Computed values

formula, system, method, remark, net spin on all the Al atoms [electrons], net spin on all the Ge atoms [electrons], net spin on all the O atoms [electrons]
sapphire (alumina), "O interstitial paired with a Ge-on-Al substitution, q = 0, S = 1/2, approximately C1 symmetry", PBEsol on HSE06 geometries, this charge is never the stable one, 0.00, 0.00, 1.00